LuPt [Pm-3m] was studied in r²SCAN, where its magnetic moment equals 0.00 μB/atom. Within r²SCAN, Ta₃₆N₃₆H [Pm] (spin-unpolarized) is found to have a formation energy of -1.30 eV/atom.